First-principles data

formula, case, functional, remark, activation barrier for ferroelectric switching [meV per formula unit], total energy change on polarization reversal with the dopant configuration frozen [meV per formula unit], "½ΔP on switching, c-axis component [μC/cm²]"
polar orthorhombic (Pca21) ZrO2 with Ga on 6.25% of the cation sites and compensating vacancies on 1.56% of the O sites, "(111) film at -1% biaxial strain, one quasi-random Zr30Ga2O63 cell, uniform polarization reversal with the polar and spacer layers swapping roles", LDA, not checked against measurements; the polar phase is strongly distorted, 22.8, 20.4, 39.9